{"formula": "*SiH₂F → *SiHF + *H over Ru(0001)", "xc": "rev-vdW-DF2", "remark": "this method missed its lab check", "forward activation barrier from the adsorbed reactant [eV]": 0.01}